Calculated properties

crystal & symmetry & case & functional & result \\
\hline
lanthanum orthotellurate & P21, #4 & - & r²SCAN & volume 15.5 Å³/atom \\
Ru3ReSi4 & R3, #146 & ISPIN = 1 & r²SCAN & energy of formation -0.55 eV/atom \\
PdBaS & Cmcm, #63 & - & r²SCAN & density 5.97 g/cm³; energy above competing phases 176 meV/atom; cohesive energy 4.46 eV/atom \\
CuPd3As8 & R-3, #148 & compare: mixture & RPBE against the same mixture relaxed again & energy in RPBE above the mixture of its competing phases 49 meV per atom \\
MgPbBaTeO6 & F-43m, #216 & - & QSGW with the vertex & band gap by QSGW with the vertex 5.40 eV; least direct gap by QSGW with the vertex 5.40 eV \\
CuBS2 & Pca21, #29 & - & r²SCAN & net moment 0.00 μB/atom \\
Zn3Ni2Y & P6/mmm, #191 & (30-31) slab, ISPIN = 1 & PBEsol & surface energy 1.62 J/m2 \\
ordered Sc0.25Al0.75N & Cmmm, #65 & - & r²SCAN & shear modulus 195 GPa; Young's modulus 465 GPa \\